With HISS, we obtain for F on O's site in amorphous In-Ga-Zn oxide (In:Ga:Zn = 5:1:3) (at an O site originally bonded to Ga at 1.79 Å, Zn at 1.88 Å, In at 2.10 Å, Fermi level at the conduction band minimum, against ½F2 and ½O2) (remark: a learned potential made the glass; not checked against measurements; one site in one model; includes a lasting rearrangement of the glass) a formation energy (charge -1) of 0.91 eV.